First-principles data

| Formula | Symmetry | System | Method | Remark | Result |
|---|---|---|---|---|---|
| N-incorporated SiO2 on the polar surfaces of 4H-SiC | - | Si atom (bonded to 4 C at 1.79 to 1.96 Å; 1.8 Å from the defect's centre; 1.4 Å into the 4H-SiC from the interface at the C face (000-1) of 4H-SiC) at a C dangling bond (backed by three Si) (charge -1; 0.9 Å into the 4H-SiC from the interface at the C face (000-1) of 4H-SiC) in a stack | PBEsol ΔSCF on HSE06 geometries | atoms' shifts narrowly missed their lab check; one small model of the interface; the frozen core made Si's shifts 12% too large in test molecules | ΔEB(Si 2p) relative to the mean EB inside the 4H-SiC without the defect -0.61 eV; initial-state contribution to the Si 2p core-level shift relative to the mean line position inside defect-free 4H-SiC -0.70 eV; final-state term of ΔBE(Si 2p) vs. avg. BE inside defect-free 4H-SiC 0.09 eV |
| 4H-SiC | P63mc | B on C's site next to Ge on Si's site, 4H polytype, charge -1, on the C site with 4 Si at 1.89 Å and the Si site with 4 C at 1.89 to 1.90 Å, atom: Si with 1 B at 1.90 Å and 3 C at 1.90 to 1.91 Å, 1.9 Å from the defect | r2SCAN ΔSCF | such values missed their lab check; the frozen core may make Si's shifts 10 to 20% too large | Si 2p core-level shift relative to the same site in the perfect crystal -1.19 eV; Si 2p core-level binding energy shift relative to the average over Si sites in the perfect crystal -1.17 eV; initial-state Si 2p binding-energy shift with respect to the corresponding site in the pristine crystal -1.10 eV; final-state contribution to the Si 2p core-level shift relative to the same site in the perfect crystal -0.09 eV |
| SiO2/Si(110) | - | Si atom (bonded to 3 O at 1.60 to 1.62 Å and 1 Si at 2.34 Å; bonded to the added O; 1.4 Å into the amorphous SiO2 from the interface) at a Si dangling bond (backed by two O and one Si) with added O (charge -1; 1.8 Å into the amorphous SiO2 from the interface) in a stack | r2SCAN ΔSCF on HSE06 geometries | atoms' shifts narrowly missed their lab check; one small model of the interface; the frozen core made Si's shifts 12% too large in test molecules; includes this model's interface dipole | Si 2p XPS chemical shift from the mean binding energy inside the defect-free silicon 2.32 eV |